formula  system  method  remark  adsorption energy for molecular (undissociated) adsorption, negative if favorable [eV]
bare (110) face of tungsten  (cyclopentadienyl)trimethoxohafnium adsorbed on a full inhibitor layer of acetylacetone (enol) (bound by Hacac → C5H7O2* + ½ H2; 2.7 per nm²), simulation cell cross-section 1.48 nm²  optB88-vdW//r2SCAN+rVV10  not checked against measurements  -0.78
amorphous SiO2 with 4.1 OH per nm²  (cyclopentadienyl)tris(dimethylamido)hafnium adsorbed on a full inhibitor layer of butyl(dimethylamino)dimethylsilane (bound by SiMe2(nBu)(NMe2) + H* → SiC6H15* + C2H7N; 2.1 per nm²), 1.45 nm² cell  r2SCAN+rVV10  not checked against measurements; one patch of a glass that a learned potential made; the slab has a lower form  -0.76
bare Ru(0001)  HfCl4 adsorbed on a full inhibitor layer of methanethiol (bound by MeSH → CH3S* + ½ H2; 6.3 per nm²), 1.57 nm² cell  rev-vdW-DF2//r2SCAN+rVV10  not checked against measurements; the inhibitors move aside, over an unknown barrier  -0.75
amorphous Si3N4 with 4.3 NH2 and 4.3 NH per nm²  bis(ethylcyclopentadienyl)ruthenium adsorbed on a full inhibitor layer of butanoic acid (bound by nPrCOOH + NH2* → C4H7O2* + NH3; 4.3 per nm²), less one molecule per cell,, 1.16 nm² cell  r2SCAN+rVV10  not checked against measurements; one patch of a glass that a learned potential made; the slab has a lower form  -0.79
bare (111) face of copper  tricarbonyl(2,3-dimethylbutadiene)ruthenium adsorbed on a full inhibitor layer of butanethiol (bound by BuSH → C4H9S* + ½ H2; 6.1 per nm²), less one molecule per cell,, simulation cell cross-section 1.48 nm²  rev-vdW-DF2//r2SCAN+rVV10  not checked against measurements  -0.52
clean (100) surface of TiN  tricarbonyl(cycloheptatriene)molybdenum adsorbed on a full inhibitor layer of butanethiol (bound by BuSH → C4H9S* + ½ H2; 5.6 per nm²), simulation cell cross-section 1.78 nm²  rev-vdW-DF2//r2SCAN+rVV10  not checked against measurements; its electronic state is in doubt; the reference layer relaxed to a lower form  -0.39
OH-terminated amorphous Al2O3 (7.2 OH nm⁻²)  bis(cyclopentadienyl)dihydridomolybdenum adsorbed on a full inhibitor layer of (dimethylamino)trimethylsilane (bound by SiMe3(NMe2) + H* → SiC3H9* + C2H7N; 2.7 per nm²), simulation cell cross-section 1.11 nm²  optB88-vdW//r2SCAN+rVV10  not checked against measurements; one patch of a glass that a learned potential made; the slab has a lower form  -0.86
OH-terminated amorphous HfO2 (6.7 OH nm⁻²)  tetrakis(tert-butoxo)hafnium adsorbed on a full inhibitor layer of butanethiol (bound by BuSH + OH* → C4H9S* + H2O; 3.3 per nm²), simulation cell cross-section 1.19 nm²  optB88-vdW//r2SCAN+rVV10  not checked against measurements; crowded by its periodic images; one patch of a glass that a learned potential made  -1.52